DFT results

At the PBE0-D3(BJ) level, the gas-phase reaction Sr(OAc)2 → Sr(OAc) + OAc shows a Sr-O distance to the leaving ligand in the reactant of 2.422 Å, a total Wiberg-Mayer bond order to the leaving ligand of 0.27, a Bader charge on the leaving ligand in the reactant of -0.85 e and an electronic dissociation energy to unrelaxed fragments of 536 kJ/mol.